Relaxed structures from a DFT study of Si on Hf's site next to interstitial O in HfZrO4 (Pc); polar orthorhombic phase, Hf and Zr in alternate (001) planes

They can include metastable forms, forms that only their symmetry keeps from distorting, and reference structures, such as a clean host or a free molecule. Many lattices were held, and may come from another functional. Learned potentials proposed many of the starting structures, and made any amorphous part.

A supercell with the defect (23 Hf, 97 O, 1 Si and 24 Zr atoms, charge +1, net moment 1 μB), relaxed in HSE06:
145
Lattice="-5.2731 -10.1022 5.0861 -5.25 5.0511 -10.1482 5.2808 -5.0511 -10.1641" pbc="T T T"
Zr -0.132 -1.211 -17.75
O -1.395 0.187 -16.483
O -1.552 -4.919 -16.274
O -3.126 -6.861 -15.985
O -0.698 -2.197 -15.961
Hf 0.263 -3.802 -15.202
Hf -2.437 -1.142 -15.219
Si -1.977 -5.979 -14.869
O -3.422 -5.127 -14.218
O -1.176 0.199 -13.953
O -0.997 -4.923 -13.917
O -3.816 -0.188 -13.949
O -4.55 -7.927 -13.476
O -1.926 -7.117 -13.516
O -1.88 -2.191 -13.463
O -4.511 -2.894 -13.381
O 0.747 -2.849 -13.419
Zr -2.779 -8.868 -12.739
Zr -2.717 -3.844 -12.682
Zr 2.524 -3.844 -12.675
Zr -0.142 -1.16 -12.673
Zr -2.786 1.192 -12.669
Zr -5.409 -6.308 -12.647
Zr -0.028 -6.287 -12.595
O -4.034 -5.217 -11.498
O -4.021 -10.258 -11.429
O -1.404 -9.9 -11.442
O 1.236 -5.212 -11.376
O -1.386 -4.877 -11.401
O 3.83 -4.915 -11.385
O -4.046 -0.186 -11.388
O -1.429 0.188 -11.395
O -3.375 -7.862 -10.944
O -5.999 -7.27 -10.88
O -0.742 -7.281 -10.904
O -3.35 -2.855 -10.851
O 1.93 -2.837 -10.883
O -5.989 -2.219 -10.879
O -0.732 -2.204 -10.893
O -3.375 2.206 -10.865
Hf -2.429 -11.241 -10.165
Hf 0.203 -8.95 -10.163
Hf -2.441 -6.225 -10.159
Hf -5.067 -3.878 -10.172
Hf -5.066 -8.94 -10.149
Hf 2.787 -6.281 -10.111
Hf 0.181 -3.855 -10.138
Hf -2.453 -1.172 -10.13
Hf -5.087 1.154 -10.103
O -3.818 -10.269 -8.893
O -1.19 -9.904 -8.902
O -3.831 -5.214 -8.928
O 1.437 -5.208 -8.877
O -6.463 -4.893 -8.913
O -1.189 -4.868 -8.882
O 4.049 -4.899 -8.87
O -3.819 -0.182 -8.863
O -1.175 0.176 -8.875
O -6.446 0.156 -8.771
O 0.745 -7.852 -8.464
O -1.91 -12.288 -8.389
O -4.556 -7.902 -8.382
O -1.93 -7.229 -8.373
O 0.71 -2.839 -8.367
O -7.206 -7.22 -8.337
O 3.347 -7.249 -8.346
O -4.598 -2.866 -8.318
O -7.178 -2.232 -8.313
O -1.931 -2.179 -8.344
O -4.549 2.178 -8.335
Zr -8.037 -3.976 -7.734
Zr -0.169 -11.273 -7.618
Zr -2.789 -8.913 -7.593
Zr -5.409 -6.247 -7.61
Zr -0.15 -6.245 -7.622
Zr -2.801 -3.858 -7.611
Zr 2.451 -3.873 -7.594
Zr -0.156 -1.183 -7.595
Zr -2.783 1.185 -7.61
Zr 2.44 -8.928 -7.545
Zr -5.453 -1.212 -7.506
O 0.929 -9.95 -6.549
O -4.103 -10.257 -6.319
O -1.54 -9.982 -6.33
O -9.326 -5.214 -6.341
O -4.062 -5.208 -6.349
O 1.188 -5.201 -6.33
O -1.441 -4.856 -6.318
O -6.686 -4.827 -6.348
O -4.08 -0.128 -6.313
O -1.427 0.191 -6.313
O -0.648 -12.349 -5.818
O -3.391 -7.873 -5.82
O 1.888 -7.791 -5.832
O -0.755 -7.264 -5.841
O -6.005 -7.233 -5.804
O 1.883 -2.854 -5.803
O -3.413 -2.803 -5.822
O -0.738 -2.201 -5.802
O -3.338 2.235 -5.81
O -8.459 -3.103 -5.633
O -6.007 -2.037 -5.556
Hf -5.092 -8.907 -5.053
Hf 0.194 -8.871 -5.056
Hf -7.727 -6.227 -5.07
Hf -2.464 -6.227 -5.083
Hf 0.152 -3.878 -5.061
Hf -5.098 -3.849 -5.058
Hf -2.45 -1.171 -5.054
Hf 0.06 -14.081 -5.044
Hf -2.449 -11.289 -5.042
O -3.779 -10.249 -3.809
O -1.069 -10 -3.813
O -9.118 -5.236 -3.813
O -3.848 -5.225 -3.837
O -1.201 -4.9 -3.788
O -6.487 -4.847 -3.82
O -3.748 -0.16 -3.774
O -1.166 0.168 -3.781
O -1.927 -12.315 -3.265
O -4.555 -7.908 -3.256
O -1.906 -7.267 -3.307
O -7.196 -7.229 -3.288
O -4.558 -2.904 -3.259
O 0.689 -2.889 -3.265
O -1.928 -2.214 -3.291
Zr -2.78 -8.908 -2.504
Zr -0.146 -6.254 -2.511
Zr -5.436 -6.226 -2.537
Zr -2.778 -3.907 -2.532
Zr -0.18 -1.227 -2.512
O -4.07 -10.27 -1.258
O -1.425 -9.942 -1.262
O -4.036 -5.251 -1.273
O -1.419 -4.882 -1.203
O -3.395 -2.833 -0.794
O -3.352 -7.923 -0.683
O -5.983 -7.233 -0.722
O -0.747 -2.22 -0.698
Hf -2.472 -11.304 -0.016
Hf -5.113 -8.915 0.021
Hf -2.454 -6.248 0.049
O -3.856 -10.333 1.232
O -3.828 -5.237 1.237
O -4.534 -7.942 1.844
